Computed values

When the (0001) surface of ilmenite-type LiTaO3 (space group R-3) (4.8 Å film) is calculated with SevenNet-0 (machine-learned potential), the surface formation energy is 0.3 J m-2. When CuSn4 (space group Ccce) is calculated with rev-vdW-DF2 (remark: doubtful: it includes the strain energy of another functional's geometry), the heat of formation is 0.0 eV per atom. We ran PBE on CdCuAl₄O₈ (space group F4̄3m) and found that its net spin moment is 0.1 μB per atom. When the (11-20) surface of Ba2N (space group R-3m) (11.8 Å film) is calculated with r2SCAN, the DOS within ~0.2 eV of E_F is 0.365 states/eV per atom. When the (110) face of WMo (space group Cmme) (6.4-Å-thick slab) is calculated with PBE+rVV10L, the E_vac − E_F is 4.4 eV. We ran LDA on a two-dimensional crystal of GeBiSbTe₄ (space group R3m) (layer number N = 1) and found that its ionisation energy is 5.2 eV. When neutral fluorine at an interstitial site in lonsdaleite (carbon) (72-atom supercell, elemental reference states) is calculated with SevenNet-l3i5 (machine-learned potential), the ΔE_f is 9.1 eV. We ran r2SCAN on the (010) face of nickel diantimonide (space group Pnnm) (12.7-Å-thick slab) and found that its E_vac − E_F is 4.6 eV. When Zr5Te4 (space group I4/m) is calculated with PBEsol, the heat of formation is -0.9 eV per atom. We ran LDA on antimony at the zinc position (site 1 of 4) in CdZn₄SSe₄ (space group Cm) (1 in every 12 substituted) and found that its total spin moment per cell is 0.999 μ_B and its maximum local spin moment is 0.457 μ_B. When Ge₄S₂SeTe (space group Pm) is calculated with rev-vdW-DF2, the G_Hill is 19.49 GPa, the E_Hill is 47.92 GPa and the Voigt-Reuss-Hill Poisson ratio ν_VRH is 0.229. When the (010) face of ZrTiNbN₃ (space group Imm2) (8.9-Å-thick slab) is calculated with PET-OMAD-S (machine-learned potential), the surface formation energy is 1.2 J m-2. When MgHgZnTe3 (space group Imm2) is calculated with r2SCAN, the calculated max. energy gap near E_F is 1.252 eV and the calculated HOMO-LUMO energy gap ΔE_HL is 1.252 eV. We ran PET-OMat-S+D3(BJ) (machine-learned potential) on the (112̄0) face of wurtzite cadmium telluride (space group P6₃mc) (11.6-Å-thick slab) and found that its surface formation energy is 0.3 J m-2. When the (001) face of Al₄SiO₈ (space group C2/m) (22.1-Å-thick slab) is calculated with MACE-MPA-0 (machine-learned potential), the surface formation energy is 1.5 J m-2. We ran PBE on the (001) face of Zr₂TiN₃ (space group I4/mmm) (13.5-Å-thick slab) and found that its average distance from each atom to its closest neighbor is 2.173 angstrom, its film thickness (nucleus to nucleus) is 11.28 angstrom and its minimum interatomic distance is 2.078 angstrom. We ran PBE on Ca₄Ti₂SiGeO₁₂ (space group I4/mmm) (remark: doubtful) and found that its hole eff. mass (directional harmonic avg.) is 1.087 m0. When the (101̄1) face of 3R-calcium disilicide (space group R3̄m) (6.5-Å-thick slab) is calculated with LDA, the DOS within ~0.2 eV of E_F is 0.413 states/eV per atom. When zinc at the aluminum position (site 2 of 4) in Al₄Se₃S (space group P3m1) (1 in every 16 substituted) is calculated with r2SCAN+D3(BJ)-ATM, the total spin moment per cell is 1 μ_B and the maximum local spin moment is 0.077 μ_B. We ran MACE-MPA-0 (machine-learned potential) on aluminum at the germanium position (site 2 of 2) in SnGeC₂ (space group P3m1) (1 in every 8 substituted) and found that its substitutional energy is -0.7 eV. We ran PBE on the (010) face of NbW (space group Cmmm) (11.4-Å-thick slab) and found that its DOS within ~0.2 eV of E_F is 0.855 states/eV per atom. When the (001) face of niobium monohydride (space group I4/mmm) (11.8-Å-thick slab) is calculated with PBEsol, the DOS within ~0.2 eV of E_F is 0.862 states/eV per atom. We ran PW91 on the (100) surface of Li3PS4 (space group I-42m) (8.3 Å film) and found that its EA is 3.4 eV. When a neutral Te-on-Se antisite in a sheet of HfSeTe (48-atom cell) is calculated with PBEsol, the calculated HOMO-LUMO energy gap ΔE_HL is 0.000 eV.